Simulation summary

CaMg5Au6 in P2/m / r²SCAN / states at the Fermi level per eV per atom of its element (Ca 3d) 0.39 / states at the Fermi level per eV per atom of its element (Au 5d) 0.044
Sr4Ti3O10 in I4/mmm, #139 / r²SCAN / elastic constant (C11) 308 GPa / elastic constant (C12) 87.6 GPa / elastic constant (C13) 95.2 GPa / elastic constant (C33) 290 GPa / elastic constant (C44) 90.2 GPa / elastic constant (C66) 107 GPa